{"compound": "amorphous SiO2 with 4.1 OH per nm²", "system": "Ru atom (bonded to 3 O of the surface) of the adsorbed product of the step O-H* + O-Ru(EtCp)* → (O)2Ru* + EtCpH (earlier: Ru(EtCp)(dmpd) binds at O-H and loses dmpd as Hdmpd; dmpd = 2,4-dimethylpentadienyl), coverage 0.69 per nm²", "method": "r²SCAN on r²SCAN+rVV10 geometries", "remark": "one small patch, and a learned potential made the glass; the surface is metastable, as it has a lower form; the product may have lower forms; less sure, as electrons probably drifted into a level that the hole pulls down", "Bader charge of Ru with the core hole (hole charge included) [e]": 1.20, "on-site spin magnetic moment μ_s of Ru (XPS final state, with core hole) [μ_B]": 2.49, "Bader electron gain ΔN of the adsorbate in response to core ionization (overestimates the transferred charge)": 0.93}
{"compound": "P_Si near the interface of SiO2 with the polar (0001) and (000-1) faces of 4H-SiC", "system": "in 4H-SiC, 1.4 Å from C-face SiO2/4H-SiC(000-1) interface 2, site coordinated by 4 C", "method": "HSE06 hybrid DFT", "remark": "one site in one model", "M_tot (spin) for charge state -1 [μ_B]": 0.00, "shortest interatomic distance from the P atom to a bonded neighbour, C, charge state -1 [angstrom]": 1.849, "partial charge of the phosphorus atom from intrinsic atomic orbitals, charge state -1 [e]": 0.62}
{"compound": "the gas-phase dissociation NiCl2(tmeda)⁺ → NiCl2 + tmeda⁺", "system": "tmeda: tetramethylethylenediamine", "method": "ωB97M-V//ωB97X-D3(BJ)", "remark": "not checked against measurements; a ground state's spin is unsure", "dissociation energy (T = 0 K) [eV]": 1.14}
{"compound": "amorphous form of AlF3", "system": "reaction Al(NH3)2* + 3 F* → Al vacancy + AlF3(NH3)2(g) at a top Al atom (originally bonded to 5 F), lateral cell area of 1.39 nm²", "method": "HSE06-D3(BJ)//r²SCAN+rVV10", "remark": "not checked against measurements; one site of one small amorphous model", "desorption energy (E_des) of the etch product [eV]": 3.63}
{"compound": "HfZrO4", "space_group": "Pc", "system": "lanthanum-on-zirconium substitution adjacent to a vacancy on the oxygen sublattice, polar orthorhombic phase, Hf and Zr in alternate (001) planes, charge +1, on the O site with 2 Zr at 2.04 to 2.16 Å and 1 Hf at 2.13 Å, atom: Hf with 6 O at 2.02 to 2.15 Å, 2.4 Å from the defect", "method": "r²SCAN ΔSCF", "remark": "such values missed their lab check, which had only other elements; the frozen core may make Hf's shifts 10 to 20% too large", "Hf 4f core-level shift relative to the perfect crystal [eV]": 0.18, "Hf 4f BE shift due to initial-state effects, relative to the perfect lattice [eV]": 0.18, "ΔE_B(Hf 4f) due to final-state effects (vs. the pristine host) [eV]": 0.00}
{"compound": "near-interface C_O plus H in an a-HfO2/a-InGaZnO4 stack", "system": "0.9 Å deep in a-InGaZnO4, measured from interface 1", "method": "HSE06 hybrid DFT", "remark": "one site in one model; includes a wider rearrangement of the stack; its depth differs with its charge; the passivant doesn't stay bonded at the defect; not checked against measurements", "detachment energy of hydrogen as a free atom when the Fermi level lies at the valence band edge of amorphous InGaZnO4 [eV]": 5.16, "energy required to remove the H atom to a free atom, with the Fermi level at midgap of amorphous InGaZnO4 [eV]": 3.85}
{"compound": "the reaction H2O* → OH* + H* on Mo(110) precovered with 2.3 (EtCp) per nm²", "system": "1.75 nm² cell", "method": "RPBE//rev-vdW-DF2", "remark": "the clean surface's cell may differ in width", "change in transition-state energy from the clean surface, with both energies relative to the gas [eV]": 0.50}
{"compound": "bare Co(0001)", "system": "surface Co atom (bonded to 9 Co, and to S of the adsorbate; 0.1 Å above the adsorbate-free surface's top heavy atom; one of 2 alike) beside intact adsorbed H2S, coverage 1.19 per nm²", "method": "PBEsol ΔSCF on r²SCAN+rVV10 geometries", "remark": "its calibration, in a metal, may not carry over; at best metastable, as a reacted form is lower; about the mean of a spin-split line", "BE(Co 2p3/2) relative to the Fermi edge with single-line experimental calibration [eV]": 778.21}
{"compound": "SiO2 on (001) silicon (model 3)", "system": "Si dangling bond (backed by three Si, a centre of the Pb family) with B in place of the Si (charge -1; spin moment 1 μB; 1.1 Å into the Si from the interface; nearest its centre are B at 0.0 Å, Si at 1.9 Å and Si at 2.0 Å) in a stack", "method": "PBEsol on HSE06 geometries", "remark": "atoms' shifts narrowly missed their lab check; one small model of the interface", "initial-state Si 2p binding energy shift due to the defect, for a single atom 1.9 Å from the defect centre [eV]": -0.56, "defect-induced Si 2p core-level binding energy shift (initial-state approximation, mean of 2 atoms at 2.0 Å from the defect centre) [eV]": -0.41, "initial-state O 1s binding energy shift due to the defect, for a single atom 3.0 Å from the defect centre [eV]": -0.44, "initial-state O 1s binding energy shift due to the defect, for a single atom 3.2 Å from the defect centre [eV]": -0.42, "initial-state Si 2p binding energy shift due to the defect, for a single atom 3.4 Å from the defect centre [eV]": -0.32, "defect-induced Si 2p core-level binding energy shift (initial-state approximation, mean of 2 atoms at 3.5 Å from the defect centre) [eV]": -0.30}
{"compound": "GaN/Si3N4 heterostructure formed on the polar surfaces of GaN", "system": "N atom (bonded to 1 N at 1.61 Å and 2 Si at 1.69 to 1.78 Å; 0.0 Å from the defect's centre; 3.6 Å into the amorphous Si3N4 from the interface at the Ga face (0001) of GaN) at an N dangling bond (backed by two Si) (charge +1; 3.6 Å into the amorphous Si3N4 from the interface at the Ga face (0001) of GaN) in a stack", "method": "HSE06 hybrid DFT", "remark": "one small model of the interface", "ground-state IAO charge of N [e]": -0.79}
{"compound": "MgZn3Se4", "space_group": "P-43m", "system": "interstitial N, an ordered alloy, in the growth that favours it most, with chemical potentials relative to the elements of -1.03 eV for N", "method": "r²SCAN with HSE06 band edges", "remark": "a lower state may be missing; an unsure finite-size correction; not checked against measurements", "formation energy (charge -3, Fermi level at VBM) [eV]": 12.25}
{"compound": "a-In–Ga–Zn–O with cation ratio In:Ga:Zn = 1:1:4", "system": "O atom (bonded to 1 Ga and 3 Zn at 1.84 to 2.09 Å), pristine, quenched model 6", "method": "LAK on r²SCAN geometries", "remark": "such values missed their lab check; a learned potential made the glass", "C_Q(¹⁷O) [MHz]": -1.82}
{"compound": "clausthalite (PbSe)", "system": "gadolinium-on-lead substitution, atoms exchanged with reservoirs of the pure elements", "method": "rev-vdW-DF2 with HSE06 band edges", "remark": "the guest's 4f shell is frozen; not checked against measurements", "defect formation energy E^f for a mid-gap Fermi level [eV]": -3.34, "stable charge state q at midgap E_F [e]": 1}
{"compound": "amorphous oxide of Ga and Zn in the atomic ratio 1:1", "system": "O atom (bonded to 1 Ga and 2 Zn; 3.56 Å from the defect) at interstitial H (charge -1; as a hydroxyl; nearest metals Ga at 2.3 Å, Zn at 2.4 Å, Zn at 2.6 Å, Zn at 2.7 Å and Zn at 2.9 Å)", "method": "HSE06 on r²SCAN geometries", "remark": "such values missed their lab check; a learned potential made the glass; metals trap two of the electrons", "C_Q(¹⁷O) [MHz]": 3.64}
{"compound": "aqueous oxidation of the Si-As bond of SiH2(OH)-AsH2 (a cluster model of arsenic-doped silicon) by H2O2 with HF", "system": "3 more explicit waters, c(etchant) = 1 mol/L, etchant preassembled, oxidation in multiple steps", "method": "LC-ωPBE-D3(BJ)/SMD//B3LYP-D4", "remark": "this method missed its lab check", "ΔG(separated reactants → reactant complex) at 25 °C [kJ mol⁻¹]": 16.3, "relative Gibbs energy of the intermediate adduct (25 °C, separated reactants taken as zero) [kJ mol⁻¹]": 87.9, "Gibbs energy of the second transition state relative to the separated reactants, As-O forms, Si-As breaks, O-O breaks and 2 H transfers, 25 °C [kJ mol⁻¹]": 94.0, "Gibbs free energy of the product complex relative to the separated reactants at 25 °C [kJ mol⁻¹]": -375.8}
{"compound": "unsupported w-GaN(0001) film (P6_3mc, 7 cation layers)", "system": "2×2 supercell, 3 × (OH⁻ on the +P face, H⁺ on the −P face), 1 In_Ga per 35 Å² cell in the outermost +P cation layer", "method": "r²SCAN on r²SCAN+rVV10 geometries", "remark": "not checked against measurements", "solution energy (taking up wurtzite InN and giving off wurtzite GaN) [eV per In]": -0.813}
{"compound": "a-In–Ga–Zn–O with cation ratio In:Ga:Zn = 3:1:1", "system": "O atom (neighbours In at 2.07 Å (which has 5 O), In at 2.10 Å (6 O), In at 2.10 Å (5 O)), pristine structure from quench run 5, 1 eV line broadening, absolute energy scale set by the measured peak of ZnO", "method": "r²SCAN with half a core hole", "remark": "not checked against measurements; a learned potential made the glass", "peak absorption cross section at the oxygen K edge (1st peak out of 6) [Mb]": 0.70, "O K-edge XAS peak cross-section (peak 2 of 6) [Mb]": 0.85, "σ_peak (O K-edge XAS, peak 3 of 6) [Mb]": 0.85, "O K-edge absorption cross section at the 4th of 6 peaks [Mb]": 0.85, "O K-edge absorption cross section at the 5th of 6 peaks [Mb]": 0.51, "O K-edge absorption cross section at the 6th of 6 peaks [Mb]": 0.43}
{"compound": "rearranged form of bare monoclinic ZrO2(001), after replacing 0.9 O per nm² by S", "system": "reaction O(surface) + H2S(g) → S(surface) + H2O(g), lateral cell area of 1.07 nm²", "method": "HSE06//r²SCAN+rVV10", "remark": "not checked against measurements", "mean energy of reaction for building up this coverage from zero [eV]": -0.25}
{"compound": "tetragonal rutile SnO2", "system": "bismuth-on-tin substitution, ground-state configuration in each charge state", "method": "DD-r²SCAN", "remark": "the supercell may bias an open shell's anisotropy; not checked against measurements", "rate of change of formation energy with (001) in-plane biaxial tensile strain at charge 0 [meV/%]": -120, "strain derivative of the defect formation energy under uniaxial tension along [100], charge state 0 [meV/%]": -24}
{"compound": "diamond(111), with one H on each top C atom, after adsorbing 2.3 O per nm²", "system": "lateral cell area of 0.88 nm²", "method": "HSE06//r²SCAN+rVV10", "remark": "r2SCAN+rVV10 missed its lab check on level shifts", "vacuum-level shift ΔE_vac from the unmodified surface, with the slab-interior potential as reference [eV]": 0.31}
{"compound": "Ge", "system": "substitutional gallium impurity adjacent to a monovacancy, at the measured lattice, charge 0, spin 1/2, about Cs symmetry, nucleus: Ge with 4 Ge at 2.45 to 2.47 Å, 4.15 Å from the atom with the most spin", "method": "HSE06 hybrid DFT", "remark": "sensitive to the k-mesh", "N↑ − N↓ in the atom's Voronoi cell [electrons]": 0.034, "atomic s spin population ρ_s (PAW sphere) [electrons]": 0.004, "local p-channel spin population (PAW-sphere projection) [electrons]": 0.017, "d-orbital spin population in the atom's PAW sphere [electrons]": 0.001}
{"compound": "RhSi", "space_group": "Pnma", "system": "cobalt interstitial", "method": "RPBE on r²SCAN geometries", "remark": "not checked against measurements", "dissolution energy of Co, referenced to bulk Co [eV]": 1.57}
{"compound": "the reaction HCHO* → HCO* + H* on Rh(111) precovered with 1.9 (Cp) per nm²", "system": "1.57 nm² cell", "method": "RPBE//rev-vdW-DF2", "remark": "any barrier to entering the layer is left out", "transition-state energy relative to the gas-phase reactant [eV]": -0.12}
{"compound": "Al substituting for Co at the B20 CoSi(001)/N-terminated TiN(111) coincidence interface", "system": "one impurity atom per 1.15 nm², near-coincidence match of 6:15 surface cells, in-plane rotation 0°, misfit accommodated by straining TiN 1.5% and -2.4%", "method": "DFT (PBEsol)", "remark": "not checked against measurements; an idealized interface, with no sites tried inside the TiN; the interface was relaxed in a higher electronic state; the solute relaxes over 1 Å off that site", "solute segregation energy to the energetically preferred site from a substitutional site in bulk CoSi (negative if bound) [eV]": -2.14}